Calculated properties

PBEsol gives randomly distributed Zr vacancies in cubic zirconium nitride in No. 225 (2.9 per 100 lattice sites, or 6% of the Zr sites) a typical Zr–Zr NN distance of 3.15 Å, a typical nearest-neighbor distance from Zr to N of 2.23 Å and a typical N–N NN distance of 3.13 Å.